{"formula": "Bi4Sb2Te9", "sg": "C2/m", "case": "ultrathin sheet, 1-layer-thick film", "xc": "PBE+D3", "remark": "doubtful: it includes the strain energy of another functional's geometry", "heat of formation [eV/atom]": -0.1}
{"formula": "PdNi7Ge4Si4", "sg": "Pm", "xc": "PET-OMat-S (machine-learned potential)", "heat of formation [eV/atom]": -0.4}